Calculated properties

Calculations on the gas-phase oxidative-addition pathway from RhCl3 + N2H4 to Rh(NH2)2Cl3 with transition-state theory with Eckart tunneling on PW6B95-D3(BJ)//ωB97X-D3(BJ) (remark: the same calculation in ωB97M-V missed its lab check on rates; a ground state's spin is unsure; spin-contaminated; may be far slower at low pressure; the pair may be trapped as a complex) yield a log10 of the high-pressure-limit rate constant (cm³ molecule⁻¹ s⁻¹) at 100 °C of -15.3, a log10 of the high-pressure-limit rate constant (cm³ molecule⁻¹ s⁻¹) at 200 °C of -15.1, a log10 of the high-pressure-limit rate constant (cm³ molecule⁻¹ s⁻¹) at 300 °C of -14.9 and a log10 of the high-pressure-limit rate constant (cm³ molecule⁻¹ s⁻¹) at 400 °C of -14.7.
Calculations on the gas-phase formation of Rh(CH3S)(CO)2 and CH3CHCH2 from Rh(CH2CHCH2)(CO)2 and CH3SH by protonolysis with transition-state theory with Eckart tunneling on ωB97M-V//ωB97X-D3(BJ) (remark: this method missed its lab check on rates) yield a log10 of the high-pressure-limit rate constant (cm³ molecule⁻¹ s⁻¹) at 100 °C of -21.3, a log10 of the high-pressure-limit rate constant (cm³ molecule⁻¹ s⁻¹) at 200 °C of -20.0, a log10 of the high-pressure-limit rate constant (cm³ molecule⁻¹ s⁻¹) at 300 °C of -19.0 and a log10 of the high-pressure-limit rate constant (cm³ molecule⁻¹ s⁻¹) at 400 °C of -18.4.
Calculations on the gas-phase formation of TaBrI4 and HBr from TaBr2I3 and HI by protonolysis with transition-state theory with Eckart tunneling on PBE0-D3(BJ)//ωB97X-D3(BJ) (remark: the same calculation in ωB97M-V missed its lab check on rates) yield a log10 of the high-pressure-limit rate constant (cm³ molecule⁻¹ s⁻¹) at 100 °C of -15.8, a log10 of the high-pressure-limit rate constant (cm³ molecule⁻¹ s⁻¹) at 200 °C of -15.4, a log10 of the high-pressure-limit rate constant (cm³ molecule⁻¹ s⁻¹) at 300 °C of -15.0 and a log10 of the high-pressure-limit rate constant (cm³ molecule⁻¹ s⁻¹) at 400 °C of -14.7.
Calculations on the gas-phase reaction Hf(CH3)2Cp2 + Si(OH)3(Si(OH)3) → Hf(Si(OH)3)(CH3)2Cp + Si(OH)3(cyclo[CHCHCHCHCH]) (second reactant: a molecular model of an oxygen vacancy, which is an Si-Si bond; surface modeled: silica) with transition-state theory with Eckart tunneling on PBE0-D3(BJ)//ωB97X-D3(BJ) (remark: not checked against measurements; another of the model's groups binds in the highest saddle, which may lie too low; part of the path wasn't followed, so the barrier may be higher; a far lower saddle may exist) yield a log10 of the high-pressure-limit rate constant (cm³ molecule⁻¹ s⁻¹) at 100 °C of -35.1, a log10 of the high-pressure-limit rate constant (cm³ molecule⁻¹ s⁻¹) at 200 °C of -31.4, a log10 of the high-pressure-limit rate constant (cm³ molecule⁻¹ s⁻¹) at 300 °C of -29.0 and a log10 of the high-pressure-limit rate constant (cm³ molecule⁻¹ s⁻¹) at 400 °C of -27.3.
Calculations on the protolysis MoO2F2 + CH3CH(CH3)OH → MoO2(CH3CH(CH3)O)F + HF (gas phase) with transition-state theory with Eckart tunneling on r2SCAN-D4//ωB97X-D3(BJ) (remark: the same calculation in ωB97M-V missed its lab check on rates) yield a log10 of the high-pressure-limit rate constant (cm³ molecule⁻¹ s⁻¹) at 100 °C of -14.5, a log10 of the high-pressure-limit rate constant (cm³ molecule⁻¹ s⁻¹) at 200 °C of -14.7, a log10 of the high-pressure-limit rate constant (cm³ molecule⁻¹ s⁻¹) at 300 °C of -14.9 and a log10 of the high-pressure-limit rate constant (cm³ molecule⁻¹ s⁻¹) at 400 °C of -14.9.
With transition-state theory with Eckart tunneling on PW6B95-D3(BJ)//ωB97X-D3(BJ), we obtain for the gas-phase formation of IrH2F4 and HF from IrHF5 and H2 by protonolysis (remark: the same calculation in ωB97M-V missed its lab check on rates; one step's saddle wasn't found in DFT; needs a change of spin, so may be far slower; a far lower saddle may exist; a path in another spin may be far faster; strong spin-orbit coupling is left out) a log10 reaction rate constant at 100 °C in the infinite-pressure limit (spin-doublet route, k in cm³ molecule⁻¹ s⁻¹) of -31.2, a log10 reaction rate constant at 200 °C in the infinite-pressure limit (spin-doublet route, k in cm³ molecule⁻¹ s⁻¹) of -27.3, a log10 reaction rate constant at 300 °C in the infinite-pressure limit (spin-doublet route, k in cm³ molecule⁻¹ s⁻¹) of -24.6 and a log10 reaction rate constant at 400 °C in the infinite-pressure limit (spin-doublet route, k in cm³ molecule⁻¹ s⁻¹) of -22.6.
With transition-state theory with Eckart tunneling on r2SCAN-D4//ωB97X-D3(BJ), we obtain for the gas-phase protolysis TaH2(CH3)Cl2 + H2 → TaH3Cl2 + CH4 (remark: the same calculation in ωB97M-V missed its lab check on rates) a log10 of the high-pressure-limit rate constant (cm³ molecule⁻¹ s⁻¹) at 100 °C of -21.7, a log10 of the high-pressure-limit rate constant (cm³ molecule⁻¹ s⁻¹) at 200 °C of -19.7, a log10 of the high-pressure-limit rate constant (cm³ molecule⁻¹ s⁻¹) at 300 °C of -18.4 and a log10 of the high-pressure-limit rate constant (cm³ molecule⁻¹ s⁻¹) at 400 °C of -17.4.
With transition-state theory with Eckart tunneling on PBE0-D3(BJ)//ωB97X-D3(BJ), we obtain for the gas-phase protolysis Ru(EtCp)(dmpd) + HCOOH → Ru(HCOO)(dmpd) + EtCpH (EtCpH: 1-ethylcyclopentadiene, dmpd: 2,4-dimethylpentadienyl) (remark: the same calculation in ωB97M-V missed its lab check on rates) a log10 of the high-pressure-limit rate constant (cm³ molecule⁻¹ s⁻¹) at 100 °C of -36.4, a log10 of the high-pressure-limit rate constant (cm³ molecule⁻¹ s⁻¹) at 200 °C of -31.9, a log10 of the high-pressure-limit rate constant (cm³ molecule⁻¹ s⁻¹) at 300 °C of -28.8 and a log10 of the high-pressure-limit rate constant (cm³ molecule⁻¹ s⁻¹) at 400 °C of -26.7.
Calculations on the gas-phase protolysis Pt(CH3)(cod)Cl + HCl → Pt(cod)Cl2 + CH4 (cod: 1,5-cyclooctadiene) with transition-state theory with Eckart tunneling on ωB97M-V//ωB97X-D3(BJ) (remark: this method missed its lab check on rates) yield a log10 of the high-pressure-limit rate constant (cm³ molecule⁻¹ s⁻¹) at 100 °C of -25.9, a log10 of the high-pressure-limit rate constant (cm³ molecule⁻¹ s⁻¹) at 200 °C of -23.4, a log10 of the high-pressure-limit rate constant (cm³ molecule⁻¹ s⁻¹) at 300 °C of -21.7 and a log10 of the high-pressure-limit rate constant (cm³ molecule⁻¹ s⁻¹) at 400 °C of -20.5.
With transition-state theory with Eckart tunneling on ωB97M-V//ωB97X-D3(BJ), we obtain for the gas-phase protolysis Sn(CH3)4 + N2H4 → Sn(NH2NH)(CH3)3 + CH4 (remark: this method missed its lab check on rates) a log10 of the high-pressure-limit rate constant (cm³ molecule⁻¹ s⁻¹) at 100 °C of -36.8, a log10 of the high-pressure-limit rate constant (cm³ molecule⁻¹ s⁻¹) at 200 °C of -31.9, a log10 of the high-pressure-limit rate constant (cm³ molecule⁻¹ s⁻¹) at 300 °C of -28.6 and a log10 of the high-pressure-limit rate constant (cm³ molecule⁻¹ s⁻¹) at 400 °C of -26.2.
Calculations on the gas-phase abstraction Ir(Me-amd)(CO)2 + CH3 → Ir(CH3NC(CH2)NCH3)(CO)2 + CH4 (Me-amd: N,N'-dimethylacetamidinate) with transition-state theory with Eckart tunneling on ωB97M-V//ωB97X-D3(BJ) (remark: not checked against measurements) yield a log10 of the high-pressure-limit rate constant (cm³ molecule⁻¹ s⁻¹) at 100 °C of -18.5, a log10 of the high-pressure-limit rate constant (cm³ molecule⁻¹ s⁻¹) at 200 °C of -17.6, a log10 of the high-pressure-limit rate constant (cm³ molecule⁻¹ s⁻¹) at 300 °C of -16.9 and a log10 of the high-pressure-limit rate constant (cm³ molecule⁻¹ s⁻¹) at 400 °C of -16.4.
Calculations on the metathesis reaction MoH3Cl2 + SiH4 → MoH4Cl + SiH3Cl in the gas phase with transition-state theory with Eckart tunneling on r2SCAN-D4//ωB97X-D3(BJ) (remark: not checked against measurements; a lower saddle may exist) yield a log10 of the high-pressure-limit rate constant (cm³ molecule⁻¹ s⁻¹) at 100 °C of -22.6, a log10 of the high-pressure-limit rate constant (cm³ molecule⁻¹ s⁻¹) at 200 °C of -20.6, a log10 of the high-pressure-limit rate constant (cm³ molecule⁻¹ s⁻¹) at 300 °C of -19.3 and a log10 of the high-pressure-limit rate constant (cm³ molecule⁻¹ s⁻¹) at 400 °C of -18.3.
With transition-state theory with Eckart tunneling on PW6B95-D3(BJ)//ωB97X-D3(BJ), we obtain for the gas-phase protolysis SnCl2 + HI → SnClI + HCl (remark: the same calculation in ωB97M-V missed its lab check on rates; overstated, as the saddle lies below the reactants) a log10 of the high-pressure-limit rate constant (cm³ molecule⁻¹ s⁻¹) at 100 °C of -11.5, a log10 of the high-pressure-limit rate constant (cm³ molecule⁻¹ s⁻¹) at 200 °C of -11.8, a log10 of the high-pressure-limit rate constant (cm³ molecule⁻¹ s⁻¹) at 300 °C of -12.0 and a log10 of the high-pressure-limit rate constant (cm³ molecule⁻¹ s⁻¹) at 400 °C of -12.1.
Calculations on the gas-phase insertion SiH(CH3)3 + GeH2 → CH3Si(CH3)2GeH3 with transition-state theory with Eckart tunneling on CCSD(T)//ωB97X-D3(BJ) (remark: the same calculation in ωB97M-V missed its lab check on rates; a lower saddle may exist; overstated, as the saddle lies below the reactants; may be far slower at low pressure; its basis overbinds saddles with such heavy atoms, so the barrier is probably too low) yield a log10 of the high-pressure-limit rate constant (cm³ molecule⁻¹ s⁻¹) at 100 °C of -9.6, a log10 of the high-pressure-limit rate constant (cm³ molecule⁻¹ s⁻¹) at 200 °C of -10.0, a log10 of the high-pressure-limit rate constant (cm³ molecule⁻¹ s⁻¹) at 300 °C of -10.5 and a log10 of the high-pressure-limit rate constant (cm³ molecule⁻¹ s⁻¹) at 400 °C of -10.8.
Calculations on the metathesis reaction TiHI3 + SiH4 → TiH2I2 + SiH3I in the gas phase with transition-state theory with Eckart tunneling on PW6B95-D3(BJ)//ωB97X-D3(BJ) (remark: not checked against measurements) yield a log10 of the high-pressure-limit rate constant (cm³ molecule⁻¹ s⁻¹) at 100 °C of -24.9, a log10 of the high-pressure-limit rate constant (cm³ molecule⁻¹ s⁻¹) at 200 °C of -21.4, a log10 of the high-pressure-limit rate constant (cm³ molecule⁻¹ s⁻¹) at 300 °C of -19.7 and a log10 of the high-pressure-limit rate constant (cm³ molecule⁻¹ s⁻¹) at 400 °C of -18.7.
Calculations on the gas-phase protolysis WO2Cl2 + CH3C(O)OH → WO2(CH3C(O)O)Cl + HCl with transition-state theory with Eckart tunneling on ωB97M-V//ωB97X-D3(BJ) (remark: this method missed its lab check on rates; a lower saddle may exist) yield a log10 of the high-pressure-limit rate constant (cm³ molecule⁻¹ s⁻¹) at 100 °C of -18.3, a log10 of the high-pressure-limit rate constant (cm³ molecule⁻¹ s⁻¹) at 200 °C of -17.5, a log10 of the high-pressure-limit rate constant (cm³ molecule⁻¹ s⁻¹) at 300 °C of -17.0 and a log10 of the high-pressure-limit rate constant (cm³ molecule⁻¹ s⁻¹) at 400 °C of -16.7.
With transition-state theory with Eckart tunneling on PW6B95-D3(BJ)//ωB97X-D3(BJ), we obtain for the gas-phase protolysis Ti(N(CH3)2)3Cp + CH3OH → Ti(N(CH3)2)3(CH3O) + CpH (remark: the same calculation in ωB97M-V missed its lab check on rates; part of the path wasn't followed, so the barrier may be higher) a log10 of the high-pressure-limit rate constant (cm³ molecule⁻¹ s⁻¹) at 100 °C of -24.8, a log10 of the high-pressure-limit rate constant (cm³ molecule⁻¹ s⁻¹) at 200 °C of -22.8, a log10 of the high-pressure-limit rate constant (cm³ molecule⁻¹ s⁻¹) at 300 °C of -21.4 and a log10 of the high-pressure-limit rate constant (cm³ molecule⁻¹ s⁻¹) at 400 °C of -20.4.
With transition-state theory with Eckart tunneling on r2SCAN-D4//ωB97X-D3(BJ), we obtain for the gas-phase ligand exchange Ru(CH3)Cp(CO)2 + GeH4 → RuHCp(CO)2 + GeH3CH3 (remark: not checked against measurements; part of the path wasn't followed, so the barrier may be higher; a far lower saddle may exist) a log10 of the high-pressure-limit rate constant (cm³ molecule⁻¹ s⁻¹) at 100 °C of -38.1, a log10 of the high-pressure-limit rate constant (cm³ molecule⁻¹ s⁻¹) at 200 °C of -33.0, a log10 of the high-pressure-limit rate constant (cm³ molecule⁻¹ s⁻¹) at 300 °C of -29.6 and a log10 of the high-pressure-limit rate constant (cm³ molecule⁻¹ s⁻¹) at 400 °C of -27.3.
With transition-state theory with Eckart tunneling on PW6B95-D3(BJ)//ωB97X-D3(BJ), we obtain for the gas-phase protolysis Ti(CH3)2Cp2 + HI → Ti(CH3)Cp2I + CH4 (remark: the same calculation in ωB97M-V missed its lab check on rates) a log10 of the high-pressure-limit rate constant (cm³ molecule⁻¹ s⁻¹) at 100 °C of -14.6, a log10 of the high-pressure-limit rate constant (cm³ molecule⁻¹ s⁻¹) at 200 °C of -14.6, a log10 of the high-pressure-limit rate constant (cm³ molecule⁻¹ s⁻¹) at 300 °C of -14.6 and a log10 of the high-pressure-limit rate constant (cm³ molecule⁻¹ s⁻¹) at 400 °C of -14.5.
With transition-state theory with Eckart tunneling on PW6B95-D3(BJ)//ωB97X-D3(BJ), we obtain for the gas-phase protolysis Ta(OH)Cl4 + H2O → Ta(OH)2Cl3 + HCl (remark: the same calculation in ωB97M-V missed its lab check on rates) a log10 of the high-pressure-limit rate constant (cm³ molecule⁻¹ s⁻¹) at 100 °C of -14.9, a log10 of the high-pressure-limit rate constant (cm³ molecule⁻¹ s⁻¹) at 200 °C of -14.6, a log10 of the high-pressure-limit rate constant (cm³ molecule⁻¹ s⁻¹) at 300 °C of -14.3 and a log10 of the high-pressure-limit rate constant (cm³ molecule⁻¹ s⁻¹) at 400 °C of -14.1.
Calculations on the gas-phase formation of In(CH3)2(PH2) and CH4 from In(CH3)3 and PH3 by protonolysis with transition-state theory with Eckart tunneling on r2SCAN-D4//ωB97X-D3(BJ) (remark: the same calculation in ωB97M-V missed its lab check on rates) yield a log10 of the high-pressure-limit rate constant (cm³ molecule⁻¹ s⁻¹) at 100 °C of -25.5, a log10 of the high-pressure-limit rate constant (cm³ molecule⁻¹ s⁻¹) at 200 °C of -23.1, a log10 of the high-pressure-limit rate constant (cm³ molecule⁻¹ s⁻¹) at 300 °C of -21.4 and a log10 of the high-pressure-limit rate constant (cm³ molecule⁻¹ s⁻¹) at 400 °C of -20.2.
With transition-state theory with Eckart tunneling on PW6B95-D3(BJ)//ωB97X-D3(BJ), we obtain for the gas-phase formation of Rh(PH2)Cl2 and HCl from RhCl3 and PH3 by protonolysis (remark: the same calculation in ωB97M-V missed its lab check on rates; in ωB97M-V at 300 °C it's limited by collisions, so only an upper bound; a ground state's spin is unsure; needs a change of spin, so may be far slower; overstated, as the saddle lies below the reactants) a common logarithm of the limiting high-pressure second-order rate constant in cm³/(molecule·s) at 100 °C via the singlet pathway of -9.4, a common logarithm of the limiting high-pressure second-order rate constant in cm³/(molecule·s) at 200 °C via the singlet pathway of -9.3, a common logarithm of the limiting high-pressure second-order rate constant in cm³/(molecule·s) at 300 °C via the singlet pathway of -9.3 and a common logarithm of the limiting high-pressure second-order rate constant in cm³/(molecule·s) at 400 °C via the singlet pathway of -9.3.
Calculations on the gas-phase addition Nb((CH3)3CN)(N(CH3)2)3 + N2H4 → Nb((CH3)3CNH)(N(CH3)2)3(NH2NH) with transition-state theory with Eckart tunneling on ωB97M-V//ωB97X-D3(BJ) (remark: not checked against measurements; may be far slower at low pressure) yield a log10 of the high-pressure-limit rate constant (cm³ molecule⁻¹ s⁻¹) at 100 °C of -24.5, a log10 of the high-pressure-limit rate constant (cm³ molecule⁻¹ s⁻¹) at 200 °C of -22.5, a log10 of the high-pressure-limit rate constant (cm³ molecule⁻¹ s⁻¹) at 300 °C of -21.2 and a log10 of the high-pressure-limit rate constant (cm³ molecule⁻¹ s⁻¹) at 400 °C of -20.1.
With transition-state theory with Eckart tunneling on PW6B95-D3(BJ)//ωB97X-D3(BJ), we obtain for the gas-phase reaction HfCp2Cl2 + cyclo[OSiH2OSiH2] → Hf(OSiH2OSiH2(cyclo[CHCHCHCHCH]))CpCl2 (second reactant: a molecular model of a siloxane ring of two Si; surface modeled: silica) (remark: not checked against measurements) a log10 of the high-pressure-limit rate constant (cm³ molecule⁻¹ s⁻¹) at 100 °C of -24.0, a log10 of the high-pressure-limit rate constant (cm³ molecule⁻¹ s⁻¹) at 200 °C of -22.1, a log10 of the high-pressure-limit rate constant (cm³ molecule⁻¹ s⁻¹) at 300 °C of -20.9 and a log10 of the high-pressure-limit rate constant (cm³ molecule⁻¹ s⁻¹) at 400 °C of -20.0.
Calculations on the gas-phase formation of Ga(CH3)F2 and CH4 from Ga(CH3)2F and HF by protonolysis with transition-state theory with Eckart tunneling on ωB97M-V//ωB97X-D3(BJ) (remark: this method missed its lab check on rates) yield a log10 of the high-pressure-limit rate constant (cm³ molecule⁻¹ s⁻¹) at 100 °C of -17.2, a log10 of the high-pressure-limit rate constant (cm³ molecule⁻¹ s⁻¹) at 200 °C of -16.4, a log10 of the high-pressure-limit rate constant (cm³ molecule⁻¹ s⁻¹) at 300 °C of -15.8 and a log10 of the high-pressure-limit rate constant (cm³ molecule⁻¹ s⁻¹) at 400 °C of -15.3.
With transition-state theory with Eckart tunneling on PW6B95-D3(BJ)//ωB97X-D3(BJ), we obtain for the gas-phase abstraction Rh(EtCp)(cod) + CH3 → Rh(cyclo[C(CHCH3)CHCHCHCH])(cod) + CH4 (cod: 1,5-cyclooctadiene) (remark: not checked against measurements) a log10 of the high-pressure-limit rate constant (cm³ molecule⁻¹ s⁻¹) at 100 °C of -16.9, a log10 of the high-pressure-limit rate constant (cm³ molecule⁻¹ s⁻¹) at 200 °C of -16.3, a log10 of the high-pressure-limit rate constant (cm³ molecule⁻¹ s⁻¹) at 300 °C of -15.8 and a log10 of the high-pressure-limit rate constant (cm³ molecule⁻¹ s⁻¹) at 400 °C of -15.4.
Calculations on the gas-phase protolysis YCp3 + HCl → YCp2Cl + CpH with transition-state theory with Eckart tunneling on PW6B95-D3(BJ)//ωB97X-D3(BJ) (remark: the same calculation in ωB97M-V missed its lab check on rates; overstated, as the saddle lies below the reactants) yield a log10 of the high-pressure-limit rate constant (cm³ molecule⁻¹ s⁻¹) at 100 °C of -11.6, a log10 of the high-pressure-limit rate constant (cm³ molecule⁻¹ s⁻¹) at 200 °C of -11.8, a log10 of the high-pressure-limit rate constant (cm³ molecule⁻¹ s⁻¹) at 300 °C of -11.9 and a log10 of the high-pressure-limit rate constant (cm³ molecule⁻¹ s⁻¹) at 400 °C of -12.0.
Calculations on the metathesis reaction Ti(CH3)Cl3 + SiH(CH3)3 → TiH(CH3)Cl2 + SiCl(CH3)3 in the gas phase with transition-state theory with Eckart tunneling on ωB97M-V//ωB97X-D3(BJ) (remark: not checked against measurements) yield a log10 of the high-pressure-limit rate constant (cm³ molecule⁻¹ s⁻¹) at 100 °C of -29.4, a log10 of the high-pressure-limit rate constant (cm³ molecule⁻¹ s⁻¹) at 200 °C of -26.4, a log10 of the high-pressure-limit rate constant (cm³ molecule⁻¹ s⁻¹) at 300 °C of -24.5 and a log10 of the high-pressure-limit rate constant (cm³ molecule⁻¹ s⁻¹) at 400 °C of -23.1.
With transition-state theory with Eckart tunneling on PBE0-D3(BJ)//ωB97X-D3(BJ), we obtain for the protonolysis channel of the gas-phase TaBr5 + HN(CH3)2 reaction leading to Ta(N(CH3)2)Br4 + HBr (remark: the same calculation in ωB97M-V missed its lab check on rates; part of the path wasn't followed, so the barrier may be higher) a log10 of the high-pressure-limit rate constant (cm³ molecule⁻¹ s⁻¹) at 100 °C of -19.6, a log10 of the high-pressure-limit rate constant (cm³ molecule⁻¹ s⁻¹) at 200 °C of -18.7, a log10 of the high-pressure-limit rate constant (cm³ molecule⁻¹ s⁻¹) at 300 °C of -18.1 and a log10 of the high-pressure-limit rate constant (cm³ molecule⁻¹ s⁻¹) at 400 °C of -17.7.
Calculations on the gas-phase protolysis Rh(EtCp)(cod) + CH3OH → Rh(CH3O)(cod) + EtCpH (EtCpH: 1-ethylcyclopentadiene, cod: 1,5-cyclooctadiene) with transition-state theory with Eckart tunneling on r2SCAN-D4//ωB97X-D3(BJ) (remark: the same calculation in ωB97M-V missed its lab check on rates) yield a log10 of the high-pressure-limit rate constant (cm³ molecule⁻¹ s⁻¹) at 100 °C of -28.7, a log10 of the high-pressure-limit rate constant (cm³ molecule⁻¹ s⁻¹) at 200 °C of -24.5, a log10 of the high-pressure-limit rate constant (cm³ molecule⁻¹ s⁻¹) at 300 °C of -22.4 and a log10 of the high-pressure-limit rate constant (cm³ molecule⁻¹ s⁻¹) at 400 °C of -21.2.
With transition-state theory with Eckart tunneling on PBE0-D3(BJ)//ωB97X-D3(BJ), we obtain for the gas-phase formation of WO(CH3O)4 and HCl from WO(CH3O)3Cl and CH3OH by protonolysis (remark: the same calculation in ωB97M-V missed its lab check on rates) a log10 of the high-pressure-limit rate constant (cm³ molecule⁻¹ s⁻¹) at 100 °C of -15.5, a log10 of the high-pressure-limit rate constant (cm³ molecule⁻¹ s⁻¹) at 200 °C of -15.3, a log10 of the high-pressure-limit rate constant (cm³ molecule⁻¹ s⁻¹) at 300 °C of -15.2 and a log10 of the high-pressure-limit rate constant (cm³ molecule⁻¹ s⁻¹) at 400 °C of -15.2.
With transition-state theory with Eckart tunneling on CCSD(T)//ωB97X-D3(BJ), we obtain for the oxo-transfer reaction Rh(CH2CHCH2)(CO)2 + N2O → RhO(CH2CHCH2)(CO)2 + N2 in the gas phase (remark: the same calculation in ωB97M-V missed its lab check on rates; part of the path wasn't followed, so the barrier may be higher; a far lower saddle may exist; its basis overbinds saddles with such heavy atoms, so the barrier is probably too low) a log10 of the high-pressure-limit rate constant (cm³ molecule⁻¹ s⁻¹) at 100 °C of -35.9, a log10 of the high-pressure-limit rate constant (cm³ molecule⁻¹ s⁻¹) at 200 °C of -31.0, a log10 of the high-pressure-limit rate constant (cm³ molecule⁻¹ s⁻¹) at 300 °C of -27.8 and a log10 of the high-pressure-limit rate constant (cm³ molecule⁻¹ s⁻¹) at 400 °C of -25.5.